r2SCAN ΔSCF on r2SCAN+rVV10 geometries run on amorphous SiO2 with 4.1 OH per nm², C atom (in a molecule with no bond to the surface; bonded to 3 H and O; one of 3 alike) of intact adsorbed SiPh(OMe)3, coverage 0.69 per nm² (remark: its lab check passed, but had no case like this; one small patch, and a learned potential made the glass; the surface is metastable, as it has a lower form) finished: core-level C 1s binding energy (from the vacuum level of the adsorbate-free surface, calibrated to one measured line) = 292.20 eV